Simulation summary

Crystal	Space group	Functional	Result
Na2HgO2	No. 139	DFT (PBE)	calculated VBM–CBM gap 1.67 eV
In2AlPAs2	No. 156	DFT (r2SCAN)	electron effective mass 0.08 mₑ